First-principles data

Sc_{Mo} (next to 3 S and 3 Se) in Mo2V2S5Se3 (space group P1) (site fraction 1/4) was studied in r2SCAN+D3(BJ), where its length of lattice vector a equals 3.277 Å, its lattice constant b equals 5.679 Å, its c-axis length equals 12.76 Å, its mean distance between the dopant and its 6 nearest neighbours equals 2.545 Å and its ΔV_atom/V_atom equals 3.697 %.
Sb_{Bi} in Mg2YBiO6 (space group R3) (site fraction 1/4) was studied in r²SCAN, where its length of lattice vector a equals 5.381 Å, its c-axis length equals 14.43 Å, its mean distance between the dopant and its 6 nearest neighbours equals 2.013 Å and its ΔV_atom/V_atom equals -1.039 %.
Ga_{Sn} in Cu2HgSnSe4 (space group Pmn21) (site fraction 1/4) was studied in GGA-PBEsol, where its length of lattice vector a equals 8.125 Å, its lattice constant b equals 6.973 Å, its c-axis length equals 6.696 Å, its mean distance between the dopant and its 4 nearest neighbours equals 2.438 Å and its ΔV_atom/V_atom equals -1.681 %.
P_{S} in Mo2SSe2Te (space group P-6m2) (25% P substitution) was studied in r2SCAN+D3(BJ), where its length of lattice vector a equals 3.335 Å, its c-axis length equals 26.05 Å, its mean distance between the dopant and its 3 nearest neighbours equals 2.405 Å and its ΔV_atom/V_atom equals -0.019 %.